Calculated properties

PtSnGe (space group R-3m) / r2SCAN / D_calc: 10.17 g/cm3 / energy relative to competing phases: 109 meV atom⁻¹ / cohesive energy Ec: 4.57 eV/atom / DOS at the Fermi level: 0.37 per eV per atom
TiMoGa6 (space group P4/mmm) / r2SCAN / D_calc: 7.73 g/cm3 / energy relative to competing phases: 35 meV atom⁻¹ / cohesive energy Ec: 3.67 eV/atom / DOS at the Fermi level: 0.38 per eV per atom